Calculated properties

crystal & method & remark & result \\
\hline
a single Ti adatom on Co(0001) under 1.5% of biaxial tension & r2SCAN+rVV10 & not checked against measurements & hopping barrier along the easiest diffusion direction 0.131 eV \\
a single Au adatom on Al(111) under 1.5% of biaxial tension & DFT-PBEsol & not checked against measurements & hopping barrier along the easiest diffusion direction 0.087 eV; energy barrier for the exchange mechanism with a surface atom 0.458 eV \\
single boron adatom on a bare ZrN(100) surface & rev-vdW-DF2 & the same calculation in r2SCAN+rVV10 missed its lab check on barriers; the program warned about an electronic state & hopping barrier along the easiest diffusion direction 2.164 eV \\
single chromium adatom on a bare RuAl(110) surface & RPBE & the same calculation in r2SCAN+rVV10 missed its lab check on barriers & hopping barrier along the easiest diffusion direction 0.633 eV \\
a single Ta adatom on Nb(110) & RPBE & the same calculation in r2SCAN+rVV10 missed its lab check on barriers & hopping barrier along the easiest diffusion direction 0.378 eV \\
individual Mn adatom on Ru(0001) at +3% (tensile) in-plane biaxial strain & r2SCAN+rVV10 & not checked against measurements; the program warned about an electronic state & hopping barrier along the easiest diffusion direction 0.209 eV \\
a single Ta adatom on Rh(111) & r2SCAN+rVV10 & this method missed its lab check on barriers; the slab's magnetism may be an artefact & hopping barrier along the easiest diffusion direction 0.417 eV \\
individual Nb atom on the (100) surface of Pt & RPBE & the same calculation in r2SCAN+rVV10 missed its lab check on barriers; the adatom is metastable, as it's lower once it enters or rearranges the surface & hopping barrier along the easiest diffusion direction 1.751 eV; energy barrier for the exchange mechanism with a surface atom 0.158 eV \\
individual Pt atom on the (100) surface of W & r2SCAN+rVV10 & this method missed its lab check on barriers; a lower route may have been missed; the slab's magnetism may be an artefact & hopping barrier along the easiest diffusion direction 0.842 eV \\
single yttrium adatom on a bare MgO(100) surface & r2SCAN+rVV10 & this method missed its lab check on barriers & hopping barrier along the easiest diffusion direction 0.722 eV \\
individual Pd atom on the (0001) surface of Os & r2SCAN+rVV10 & this method missed its lab check on barriers & hopping barrier along the easiest diffusion direction 0.214 eV \\
a single Mo adatom on TiN(111), with a full layer of NH in the places of the next N & rev-vdW-DF2 & the same calculation in r2SCAN+rVV10 missed its lab check on barriers; the search for paths was incomplete; the adatom is metastable, as it's lower once it enters or rearranges the surface; it may sink or react before it hops; it has partly or wholly broken a bond of the surface; an idealized termination & hopping barrier along the easiest diffusion direction 1.507 eV \\